{"formula": "wurtzite aluminum nitride", "case": "Mn_Al center, charge -1, spin 5/2, about C3v symmetry, nucleus: Al with 4 N at 1.85 to 1.90 Å, 3.09 Å from the atom with the most spin, mean of 3 alike", "xc": "DD-PBE0 on HSE06 geometries", "quadrupole coupling constant C_Q(²⁷Al) [MHz]": -2.68, "integrated spin magnetization in the atom's Voronoi volume [electrons]": 0.007}